DFT results

CaPd$_{4}$Ga$_{2}$Al (R$\bar{3}$m, no. 166), (10$\bar{1}$0) surface, slab thickness = 3.7 Å | PBEsol (remark: doubtful) | average DOS within approximately ±0.2 eV of the Fermi level: 0.389 states/eV per atom
Mg$_{2}$RhAu (Fm$\bar{3}$m, no. 225), (110) surface, slab thickness = 6.7 Å | HSE06 | average DOS within approximately ±0.2 eV of the Fermi level: 0.352 states/eV per atom
Fe8Al2Si (C2/m), (001) surface, 10.6 Å film | N12 | average DOS within approximately ±0.2 eV of the Fermi level: 1.113 states/eV per atom | spin polarization near the Fermi level: -5.94 % | largest local spin magnetic moment μ$_{spin}$: 2.316 μ_B
CuS$_{2}$ (R$\bar{3}$m, no. 166) | HSE06 | average DOS within approximately ±0.2 eV of the Fermi level: 0.355 states/eV per atom | mean Fermi speed: 7.240 10⁵ m/s